Calculated properties

transfer of one CH3C(CH2)CH3 ligand from adsorbed Sc(CH3C(CH2)CH3)Cl2 onto the Al/Sc-terminated Al3Sc(111) surface to leave adsorbed ScCl2 | harmonic transition-state theory on r²SCAN+rVV10//rev-vdW-DF2 (remark: the same calculation in rev-vdW-DF2 missed its lab check on barriers; only an estimate, as no saddle converged) | log10 of the forward rate coefficient in s⁻¹ at 200 °C 6.5 | log10 of the forward rate coefficient in s⁻¹ at 300 °C 7.7 | log10 of the forward rate coefficient in s⁻¹ at 400 °C 8.5 | log10 kb (s⁻¹ per site, unit coverages) at 300 °C 11.4
reaction Ru(dmbd)(CO)3* → Ru(dmbd)(CO)2* + CO* on Ru(0001) precovered with 3.8 NH per nm², 1.59 nm² cell, dmbd: 2,3-dimethylbutadiene | harmonic transition-state theory on optB88-vdW//rev-vdW-DF2 (remark: the same calculation in rev-vdW-DF2 missed its lab check on clean surfaces' barriers; may be too fast, as any rise to the separated fragments isn't counted) | log10 of the forward rate coefficient in s⁻¹ at 200 °C 10.8 | log10 of the forward rate coefficient in s⁻¹ at 300 °C 11.2 | log10 of the forward rate coefficient in s⁻¹ at 400 °C 11.5 | log10 γ (reaction probability per gas-phase collision with the surface, no blocking by the layer, 300 °C) 0.0